Computed values

Lu$_{0.5}$Sc$_{0.5}$VO$_{4}$ (space group I4$_{1}$/amd), chemically disordered alloy by r2SCAN => ⟨d$_{NN}$(Lu–O)⟩ 2.31 Å, ⟨d$_{NN}$(Sc–O)⟩ 2.26 Å
Hf$_{0.5}$Ti$_{0.5}$S$_{3}$ (space group P2$_{1}$/m), chemically disordered alloy by r²SCAN+rVV10 => ⟨d$_{NN}$(Hf–S)⟩ 2.61 Å, ⟨d$_{NN}$(Ti–S)⟩ 2.53 Å